compound & system & method & remark & quadrupole coupling C_Q of ¹⁷O [MHz] & field-gradient asymmetry η \\
\hline
low-density a-InGaZnO₄ (ρ = 5.53 g/cm³) & O atom (bonded to 1 In and 2 Ga; 3.60 Å from the defect) at interstitial H (charge -1; as a hydroxyl; nearest metals Ga at 2.4 Å, Zn at 2.5 Å, Zn at 2.5 Å, Zn at 2.9 Å and Ga at 3.1 Å) & DFT (r2SCAN) & such values missed their lab check; a learned potential made the glass; it may ionize in a larger cell; metals trap two of the electrons, and in HSE06 such forms are almost never as stable as charge +1; includes a lasting rearrangement of the glass & 5.06 & 0.23 \\